Simulation summary

Task: estimate the HSE06 result for the (010) face of Cu2ZnSiS3Te (space group Cm, #8) (slab thickness = 11.3 Å).
Answer: computed minimum direct band gap 2.678 eV